Simulation summary

Si(111) surface with each topmost Si atom bonded to one H atom, etch step (*Si)SiH(OH)2 + HCl(g) → *SiH + SiHCl(OH)2(g) (HCl breaking the last Si-Si back bond), supercell cross-section 1.15 nm²
functional: HSE06-D3(BJ)//r²SCAN+rVV10 with a CCSD(T) cluster correction
remark: r2SCAN+rVV10 missed its lab check on barriers
activation energy from the adsorbed state: 1.54 eV
TS energy relative to isolated reactants: 1.27 eV
Ea,rev (from adsorbed products): 2.35 eV

amorphous Si3N4 functionalized with NH2 (4.3/nm²) and NH (4.3/nm²), etch step (*N)3Si(OH) + H2O(g) → (*N)2Si(OH)2 + *NH (H2O breaking the Si-N back bond, with a neighbouring group of the surface as the proton's relay), 1.16 nm² slab cell, reaction at the Si with starting bonds of 1.65 Å to O and 1.74, 1.75 and 1.77 Å to N, of which the 1.75 Å one is cleaved
functional: RPBE//r²SCAN+rVV10
remark: r2SCAN+rVV10 missed its lab check on barriers; its edge-sharing tetrahedra may be unusually reactive; one patch of a glass that a learned potential made; one site of one small amorphous model; the surface is metastable, as it has a lower form
activation energy from the adsorbed state: 2.36 eV
TS energy relative to isolated reactants: 2.20 eV
Ea,rev: 2.18 eV

α-cristobalite SiO2(101) with 4.9 single silanols per nm², reaction O-SiMe3* + NH3 → O-H* + SiMe3(NH2) (inhibitor's displacement; following O-H* + SiMe3(NMe2) → O-SiMe3* + HNMe2; the grafted Si is bonded to one O of the surface), 1.63 nm² cell
functional: rev-vdW-DF2//r²SCAN+rVV10
remark: not checked against measurements; a higher saddle may lie on the way
activation energy from the adsorbed state: 1.67 eV
ETS relative to separated reactants: 0.99 eV
Ea,rev (from adsorbed products): 0.80 eV
effective energy barrier including the desorption step (largest climb from any state to any later state): 1.69 eV

m-HfO2(-111) fluorinated to 18.3 F per nm², ligand transfer F* + SiCl4 → Cl* + SiFCl3, which hands Cl to a top Hf atom (originally bonded to 5 F and 3 O; already with 1 Cl in place of as many F), 1.31 nm^2 surface supercell
functional: RPBE//r²SCAN+rVV10
remark: r2SCAN+rVV10 missed its lab check on barriers; a higher saddle may lie on the way; the starting surface has a lower form; the surface is metastable, as it has a lower form
activation energy from the adsorbed state: 2.30 eV
transition state energy with respect to the separated reactants: 2.64 eV
reverse activation barrier relative to the adsorbed products: 0.69 eV
overall activation barrier including product desorption (maximum energy increase from any state to a subsequent one): 2.64 eV